First-principles data

[SevenNet-l3i5 (machine-learned potential)] Ge₂SiN₄ (P2₁/m), ε_[100] = +1%, uniaxial: strain energy = 0.757 meV/atom, uniaxial stress (+ tensile, − compressive) = 2.047 GPa
[PBEsol] beta-Y₂Si₂O₇ (C2/m), (100) plane strained biaxially by +1.5%: strain energy = 3.145 meV/atom, average in-plane stress (tensile positive) = 2.816 GPa
[PBE] Mg₂Zn₄SSe₅ (P3m1), (0001) plane strained biaxially by +0.8%: strain energy = 0.982 meV/atom, average in-plane stress (tensile positive) = 0.807 GPa
[CHGNet 0.3.0 (machine-learned potential)] zinc-blende AlAs, (110) plane strained biaxially by -1.6%: strain energy = 1.526 meV/atom, average in-plane stress (tensile positive) = -0.621 GPa
[PBE] β-quartz SiO₂, (112̄0) plane strained biaxially by -3% (remark: doubtful): strain energy = 16.28 meV/atom
[PBE] MgZn₂O₃ (Imm2), sheared by +5.4% between the [001] and [100] axes: strain energy = 7.693 meV/atom, tangential stress = 3.712 GPa
[rigid-ion Morse (force field)] rutile GeO2 (P42/mnm), -1% biaxial strain in the (001) plane: strain energy = 3.049 meV/atom, average in-plane stress (tensile positive) = -5.305 GPa
[rev-vdW-DF2] HfZr₂S₆ (P3̄m1), (0001) plane strained biaxially by -4.5%, remaining dimensions unchanged: strain energy = 80.32 meV/atom, average in-plane stress (tensile positive) = -16.68 GPa
[MACE-MPA-0 (machine-learned potential)] ordered Ta₀.₇₅Nb₀.₂₅Ru (I4/mmm), +3.6% strain along [001], no Poisson relaxation: strain energy = 24.59 meV/atom, uniaxial stress (+ tensile, − compressive) = 12.98 GPa
[PBE] Na4LiF5 (I4/mmm), +1% biaxial strain in the (001) plane: strain energy = 0.740 meV/atom, average in-plane stress (tensile positive) = 0.943 GPa
[MEAM (force field)] Fe5CoNi4 (P2/m), +1% biaxial strain in the (001) plane: strain energy = 2.415 meV/atom, average in-plane stress (tensile positive) = 3.264 GPa
[PBE] ScCu₂InO₄ (P3̄m1), +2% strain along [11̄00], no Poisson relaxation: strain energy = 2.822 meV/atom, uniaxial stress (+ tensile, − compressive) = 3.479 GPa
[CHGNet 0.3.0 (machine-learned potential)] Ti₄H₅ (P4̄2m), (001) plane strained biaxially by +3%: strain energy = 0.621 meV/atom, average in-plane stress (tensile positive) = 0.474 GPa
[revPBE] Ga₂AlN₃ (P3m1), ε_[0001] = +1.6%, uniaxial: strain energy = 3.199 meV/atom, uniaxial stress (+ tensile, − compressive) = 5.474 GPa
[r2SCAN] CdHgSSe (Pmm2), (001) plane strained biaxially by +2.4%: strain energy = 3.746 meV/atom, average in-plane stress (tensile positive) = 0.933 GPa
[MACE-MPA-0 (machine-learned potential)] Ti3Co2Al2 (C2/m), +1.5% biaxial strain in the (001) plane: strain energy = 3.408 meV/atom, average in-plane stress (tensile positive) = 2.454 GPa